DFT results

1. D513 Ni2Al3(11-20) / 7 atomic planes of N-terminated rock-salt TiN(111) / D513 Ni2Al3(11-20) junction, layers given from bottom to top, coincidence supercell of 3:14:3 surface cells, strain ≤ 4.1%, close-packed directions rotated by 17° then 17° from one crystal to the next: r²SCAN (remark: an idealized interface; a lower structure may exist) net Bader charge per unit area on the bottom Ni2Al3 layer 14.8 e/nm², net Bader charge per unit area of the TiN -29.6 e/nm², net Bader charge per area of the upper Ni2Al3 14.8 e/nm²